First-principles data

| formula | space group | theory | remark | electron band mass [m_e] |
|---|---|---|---|---|
| K2ThSnS4 | P2/m | WC | - | 0.92 |
| tetragonal Cs₂O₄Te | I4/mmm, no. 139 | DFT-PBEsol | doubtful: it relaxed to a cell whose proportions differ from the given one's by over 8% | 0.72 |